Calculated properties

PET-OMat-S (machine-learned potential) run on MoWSe₃Te, two-dimensional structure, uniaxial strain of +0.75% parallel to the shortest primitive vector finished: E(ε) − E(0) = 0.520 meV/atom, σ_2D (uniaxial, tensile positive) = 0.668 N/m